We ran harmonic transition-state theory on RPBE//rev-vdW-DF2 on the elementary step TaBr3* → TaBr2* + Br* on the N-terminated (10-11) surface of ε-phase TaN and found that its log10 of the forward rate constant in s⁻¹ (200 °C) is 10.7, its log10 of the forward rate constant in s⁻¹ (300 °C) is 11.1, its log10 of the forward rate constant in s⁻¹ (400 °C) is 11.3 and its log10 of the backward rate constant in s⁻¹ (300 °C, per site at unit coverages) is 4.9. We ran harmonic transition-state theory on rev-vdW-DF2 on the elementary step C2H2* → 2CH* on the Rh(211) surface (remark: this method missed its lab check on barriers; a much lower path may exist) and found that its log10 of the forward rate constant in s⁻¹ (200 °C) is 0.7, its log10 of the forward rate constant in s⁻¹ (300 °C) is 2.9, its log10 of the forward rate constant in s⁻¹ (400 °C) is 4.4, its log10 of the backward rate constant in s⁻¹ (300 °C, per site at unit coverages) is -0.6 and its log10 of the reaction probability per collision from the gas (300 °C) is 0.0.